First-principles data

Q: What does r2SCAN+rVV10 give for rock-salt AlN co-doped with 25 at.% Mg and 25 at.% Si (cation basis) (0 GPa, Al$_{24}$Mg$_{12}$Si$_{12}$N$_{48}$ quasirandom supercell, single configuration) (remark: this method missed its lab check)?
A: The relative energy (wurtzite phase = 0) is 336.2 meV per formula unit.

Q: What does r2SCAN+rVV10 give for Ga-doped rocksalt Al$_{0.83}$Sc$_{0.17}$N with 8.33% of the cation sites substituted (0 GPa, Al$_{36}$Sc$_8$Ga$_4$N$_{48}$ quasirandom supercell, single configuration) (remark: this method missed its lab check)?
A: The relative energy (wurtzite phase = 0) is 255.7 meV per formula unit.

Task: estimate the HSE06 on r2SCAN+rVV10 geometries result for zinc blende Al0.75Sc0.25N with Y on 4.17% of the cation sites (stress-free, one quasi-random Al34Sc12Y2N48 cell) (remark: not checked against measurements).
Answer: relative energy (wurtzite phase = 0) 118.5 meV per formula unit

Task: estimate the HSE06 on r2SCAN+rVV10 geometries result for Hf/C co-substituted zinc-blende AlN with cation-site Hf and anion-site C fractions of 4.17% and 4.17% respectively (0 GPa, Al$_{46}$Hf$_2$C$_2$N$_{46}$ quasirandom supercell, single configuration) (remark: not checked against measurements).
Answer: relative energy (wurtzite phase = 0) 65.0 meV per formula unit

Q: What does r2SCAN give for AlN:Zr with compensating cation vacancies, layered hexagonal with the layers fixed flat, cation-site fractions 18.8% Zr and 6.25% vacant (0 GPa, Al$_{36}$Zr$_9$N$_{48}$ quasirandom supercell, single configuration) (remark: not checked against measurements)?
A: The relative energy (wurtzite phase = 0) is 114.2 meV per formula unit.

Task: estimate the PBEsol result for Lu-doped rocksalt AlN with 4.17% of the cation sites substituted (0 GPa, Al$_{46}$Lu$_2$N$_{48}$ quasirandom supercell, single configuration) (remark: the same calculation in r2SCAN+rVV10 missed its lab check).
Answer: relative energy (wurtzite phase = 0) 217.9 meV per formula unit

Q: What does r2SCAN+rVV10 give for layered hexagonal (held flat) AlN with In on 25% of the cation sites (stress-free, one quasi-random Al36In12N48 cell) (remark: not checked against measurements)?
A: The relative energy (wurtzite phase = 0) is 331.4 meV per formula unit.

Q: What does HSE06 on r2SCAN+rVV10 geometries give for zinc-blende-type GaN alloyed with Mg and Si at cation fractions of 8.33% and 8.33%, respectively (0 GPa, Ga$_{40}$Mg$_4$Si$_4$N$_{48}$ quasirandom supercell, single configuration) (remark: not checked against measurements)?
A: The relative energy (wurtzite phase = 0) is -3.0 meV per formula unit.

Q: What does LDA give for rock-salt AlN co-doped with 4.17 at.% Ca and 4.17 at.% Ti (cation basis) (0 GPa, Al$_{44}$Ca$_2$Ti$_2$N$_{48}$ quasirandom supercell, single configuration) (remark: the same calculation in r2SCAN+rVV10 missed its lab check)?
A: The relative energy (wurtzite phase = 0) is 178.3 meV per formula unit.

Task: estimate the PBEsol result for zinc-blende-type GaN alloyed with Zn and Ta at cation fractions of 16.7% and 8.33%, respectively (0 GPa, Ga$_{36}$Zn$_8$Ta$_4$N$_{48}$ quasirandom supercell, single configuration) (remark: not checked against measurements).
Answer: relative energy (wurtzite phase = 0) 55.8 meV per formula unit

Q: What does LDA give for sphalerite-structure AlN:Cr (25 at.% of cations) (0 GPa, Al$_{36}$Cr$_{12}$N$_{48}$ quasirandom supercell, single configuration) (remark: not checked against measurements; a structure has almost no gap, so the k-mesh may be too coarse; an electronic state is unsure)?
A: The relative energy (wurtzite phase = 0) is -20.5 meV per formula unit.

Q: What does r2SCAN+rVV10 give for sphalerite-structure Al$_{0.83}$Sc$_{0.17}$N:Gd (12.5 at.% of cations) (0 GPa, Al$_{34}$Sc$_8$Gd$_6$N$_{48}$ quasirandom supercell, single configuration) (remark: not checked against measurements)?
A: The relative energy (wurtzite phase = 0) is 93.9 meV per formula unit.